Simulation summary

Crystal, Symmetry, Case, Method, N(E) within ~0.4 eV of EF [states/eV per atom]
Y6TaO12, "R-3, #148", "substitutional sulfur on the oxygen site (next to 4 Y), 8.33% S", HSE12s, 0.141
La4Ni3Pb4, "R3, #146", "substitutional potassium on the lanthanum site (7-fold site), 1 in 12", HSE, 0.473